Computed values

With AMSET without the carriers' screening of phonons (r2SCAN's bands fitted to HSE06's, with spin-orbit coupling), we obtain for AuScS2 (space group R-3m) a relative contribution of polar optical phonons to electron scattering in the pure crystal at 900 K of 93 %, a thermoelectric power factor (PF) anisotropy ratio, best/worst axis, with electron doping optimised for the best axis (AMSET, T = 900 K) of 1.8, an AMSET-calculated best-axis power factor (PF) at 900 K, maximized over electron concentration of 25.7 μW/(cm K²), an AMSET n-type conductivity at 900 K for n = 10¹⁹ cm⁻³ of 11 S/cm and an AMSET carrier mobility at an n-type doping level of 10¹⁹ cm⁻³ and T = 900 K of 7 cm2/V·s.

Calculations on cubic ordered GaSb<sub>0.75</sub>As<sub>0.25</sub> (space group P-43m, no. 215) (temperature: 900, bands: hse06, carriers: electrons, doping: 19) with AMSET without the carriers' screening of phonons (r2SCAN's bands fitted to HSE06's, without spin-orbit coupling) yield a relative contribution of polar optical phonons to electron scattering in the pure crystal at 900 K of 69 %, an inverse electron lifetime due to polar phonons in the impurity-free crystal at 900 K of 14.9 per ps and a Seebeck coefficient calculated with AMSET at 900 K and an electron concentration of 10¹⁹ cm⁻³ of -200 μV/K.